GGA-PBEsol gives TaRu3Ge2 (P4/mmm) a formation enthalpy of -0.3 eV/atom.
r2SCAN meta-GGA gives P substituting for C (next to 5 Al) in Al4Zr2C5 (R-3m) (5% P) a density of electronic states g(E) within roughly 0.4 eV on either side of the Fermi level of 0.115 states/eV per atom.
SCAN+rVV10 predicts that β-nickel(II) oxalate (remark: not the ground state) has a maximum site-projected spin moment of 1.727 μ_B.
r2SCAN meta-GGA gives a Te dopant on a P site (Te_{P}) in a sheet of RhPCl2 (1 in 9) a total magnetic moment per cell of 1 μ_B and a maximum site-projected spin moment of 0.278 μ_B.
r2SCAN meta-GGA gives the Hf5Ru4In (110) surface (P4/mmm) (4.5 Å film) a surface energy per unit area of 2.0 J m⁻².
GGA-PBEsol predicts that a Ge dopant on a Si site (Ge_{Si}) in Sc3SiTe2 (C2/m) (1 in 6) has a density of electronic states g(E) within roughly 0.4 eV on either side of the Fermi level of 0.396 states/eV per atom.
HISS predicts that a Pb dopant on a Bi site (Pb_{Bi}) in Sc4ZrNi2Bi (Fmmm) (1 in 4) has a density of electronic states g(E) within roughly 0.4 eV on either side of the Fermi level of 0.638 states/eV per atom.
GGA-PBEsol predicts that a neutral Br vacancy (V_{Br}) (12-fold site) in layered antiperovskite Li7O2Br3 (I4/mmm) (24-atom cell) has a calculated largest eigenvalue gap in the neighborhood of the Fermi level of 2.361 eV and a calculated energy gap between occupied and unoccupied states of 0.452 eV.
r2SCAN meta-GGA predicts that the (10-10) surface of AuNiBi2 (P-3m1) (11.3 Å film) has a WF of 4.2 eV.
HSE06 hybrid DFT gives a (110)-oriented film of TaNbSi (about 9 Å thick ({112} on the underlying tetragonal axes), with Zr for the outermost Ta) a density of electronic states g(E) within roughly 0.2 eV on either side of the Fermi level of 0.549 states/eV per atom.
r2SCAN meta-GGA predicts that a neutral Hg vacancy (V_{Hg}) (next to 4 Te) in Cd2Hg2STe3 (Pmm2) (32-atom cell, from the pure elements) has a defect formation enthalpy ΔHf of 1.9 eV.
GGA-PBEsol predicts that the BaBe2N2 (101) surface (I4/mcm) (4.7 Å film) has a calculated energy gap of 1.7 eV.